Computed values

In$_2$SnS [P1]; BEEF-vdW (remark: doubtful: it includes the strain energy of another functional's geometry); relative energy E$_{rel}$ (reference: I-42d ordering): 42.67 meV atom⁻¹